Calculated properties

diamond cubic elemental silicon, defect pair of a Se substitutional and a Ni interstitial defect, charge +1, spin 1/2, about Cs symmetry, nucleus: Si with 3 Si at 2.33 to 2.35 Å and 1 Se at 2.46 Å, 4.14 Å from the atom with the most spin by HSE06 (remark: probably depends on the cell's size; the isotropic part lacks core polarization) → principal ²⁹Si hyperfine value (smallest in size) -6.96 MHz, principal ²⁹Si hyperfine value (middle in size) -7.36 MHz, principal ²⁹Si hyperfine value (largest in size) -40.3 MHz
4H-carborundum, Rh interstitial defect, 4H polytype, charge +2, spin 1/2, about Cs symmetry, nucleus: Si with 4 C at 1.87 to 1.90 Å, 4.02 Å from the atom with the most spin, mean of 2 alike by HSE06 (remark: the isotropic part lacks core polarization) → principal ²⁹Si hyperfine value (smallest in size) -10.0 MHz, principal ²⁹Si hyperfine value (middle in size) -10.1 MHz, principal ²⁹Si hyperfine value (largest in size) -14.5 MHz